Computed values

1. clean Cu(100), surface Cu atom (bonded to 8 Cu, and to C of the adsorbate; 0.1 Å above the adsorbate-free surface's top heavy atom) beside intact adsorbed pyridine, coverage 0.99 per nm²: r²SCAN+rVV10 smallest bond length d(Cu–Cu) 2.50 Å, longest Cu–Cu bond 2.62 Å, substrate–adsorbate bond distance d(Cu–C) 2.22 Å